DFT results

1. rhombohedral ordered ZnSn0.5Ge0.5O3 [R3, rhombohedral]: MACE-MPA-0 (machine-learned potential) lowest zone-centre optic mode frequency (negative when imaginary) 103.6 cm-1
2. rhombohedral SnCSi6 [R3m, rhombohedral]: GFN1-xTB (tight binding) lowest zone-centre optic mode frequency (negative when imaginary) 67.66 cm-1
3. cubic ordered Sn0.125Si0.375Ge0.5 [P-43m, cubic], (001)-plane biaxial strain: -2%: PBE lowest zone-centre optic mode frequency (negative when imaginary) 67.73 cm-1
4. trigonal Se: PET-MAD-S 1.6+D3(BJ) (machine-learned potential) lowest zone-centre optic mode frequency (negative when imaginary) 94.36 cm-1
5. NaCl-type LiH, uniaxial strain ε = -3% along [110]: r2SCAN lowest zone-centre optic mode frequency (negative when imaginary) 556.5 cm-1
6. alpha-PbO2, (100)-plane biaxial strain: +1%: PET-OMAD-S+D3(BJ) (machine-learned potential) lowest zone-centre optic mode frequency (negative when imaginary) 70.77 cm-1
7. trigonal InBPAs [P3m1, trigonal]: LDA lowest zone-centre optic mode frequency (negative when imaginary) 64.67 cm-1
8. NiAs-type PdSb: PBEsol lowest zone-centre optic mode frequency (negative when imaginary) 84.69 cm-1
9. rhombohedral Al2CS [R3m, rhombohedral], (0001)-plane biaxial strain: -3.6%: PBE lowest zone-centre optic mode frequency (negative when imaginary) 139.3 cm-1, average electronic part of the relative permittivity 7.027
10. trigonal GeSSe [P3m1, trigonal]: PBE+D3(BJ) lowest zone-centre optic mode frequency (negative when imaginary) 29.03 cm-1
11. trigonal barium strontium zirconium oxide BaSr2Zr3O9 [P-3m1, trigonal]: MACE-MPA-0+D3(BJ) (machine-learned potential) lowest zone-centre optic mode frequency (negative when imaginary) -144.2 cm-1
12. monoclinic ordered Ge0.125Si0.875 [Cm, monoclinic]: r2SCAN lowest zone-centre optic mode frequency (negative when imaginary) 102.1 cm-1